Simulation summary

r2SCAN shifted to the HSE06 gap predicts that HgCrO4 [Cmcm] has a real part of the refractive index for E ∥ a at 589 nm of 2.39, a refractive index nb at 589 nm of 2.34 and a refractive index nc at 589 nm of 2.34.
r2SCAN+rVV10 gives La4NiBi2 [I4/mmm] a volume-normalised absorption cross-section of a small spherical particle in water over 400–700 nm of 14 μm²/μm³ and a volume-normalised absorption cross-section of a small spherical particle in water over 700–1350 nm of 8.3 μm²/μm³.
r2SCAN predicts that La3In3Al [C2/m] has a C44 of 52.4 GPa, a C55 of 19.0 GPa, a C66 of 28.5 GPa, a C15 of 0.4 GPa, a C25 of 2.8 GPa and a C35 of 3.4 GPa.
r2SCAN predicts that Mg4PdZn [No. 97] has a C11 of 77.7 GPa, a C12 of 69.9 GPa, a C13 of 36.1 GPa, a C33 of 123 GPa, a C44 of 31.3 GPa and a C66 of 35.6 GPa.
r2SCAN gives YAg2Au8 [No. 12] a calculated fundamental gap including spin–orbit effects of 0.00 eV.
HSE06 predicts that CeNpS4 [No. 123] has a calculated direct gap Eg^dir of 1.68 eV.
r2SCAN gives ScCrIr4Ga2 [P4/mmm] a slope of ln(magnetic moment) vs. ln(volume) of 0.79 and a bulk modulus of elasticity of 228 GPa.
r2SCAN gives ScPd2Ga [P63/mmc] (remark: metallic, and in good metals electrons carry most of the heat) a Wiedemann–Franz estimate of κe at T = 300 K of 31 W/(m K), a ratio of bulk modulus to shear modulus of 3.72, a longitudinal wave speed cL of 4.76 km s⁻¹, a transverse sound velocity of 2.12 km s⁻¹, an average sound speed v_avg of 2.39 km s⁻¹, a Debye characteristic temperature of 277 K and a glass limit of κ_lat of 0.76 W/(m K).